Computed values

Compound & Case & Theory & Remark & Metal off-center displacement along the metal–oxygen chain axis [Å] \\
\hline
monolayer ZrOF2 in the NbOI2 structure & relaxed from a polar start & DFT (PBEsol) & the same calculation in r2SCAN+rVV10 missed its lab check; it has no polar well & 0.000 \\